Computed values

Formula & Case & Theory & Remark & Log10 of the uptake rate on TiN(100) over that on Si3N4 (150 °C) & Log10 of the uptake rate on TiN(100) over that on Si3N4 (250 °C) & Log10 of the uptake rate on TiN(100) over that on Si3N4 (350 °C) \\
\hline
bare (100)-oriented TiN relative to amorphous Si$_3$N$_4$ with surface group densities of 4.3 nm⁻² for NH$_2$ and 4.3 nm⁻² for NH & initial uptake of tricarbonyl(2,3-dimethylbutadiene)ruthenium after the inhibitor pyridine (100 Pa; a full layer wherever it stays), precursor pressure of 10 Pa & transition-state theory on optB88-vdW//r²SCAN+rVV10 (no better than guessing on published processes) & r2SCAN+rVV10 missed its lab check on sticking probabilities; first steps on ideal surfaces, not a film's selectivity; one patch of a glass that a learned potential made; the slab has a lower form; this approach missed its lab check on selectivity; uptake on TiN(100) may be too low & -57.5 & -47.1 & -40.0 \\